Calculated properties

Compound & Case & Theory & Remark & IR intensity per cell summed over both in-plane directions [km/mol] \\
\hline
hydroxylated α-cristobalite SiO2(101) (single silanols, 4.9 OH/nm²) & band of the O-H stretch of hydrogen-bonded OH bonded to Si and Zr (one mode per cell) at the reacting site after the step O-SiMe3* + ZrCl4 → O-ZrCl3* + SiMe3Cl (earlier: SiMe3(NMe2) binds at O-H and loses NMe2 as HNMe2), 1.6 nm² cell & PBEsol & not checked against measurements; the product may have lower forms; rough, from few k-points & 790 \\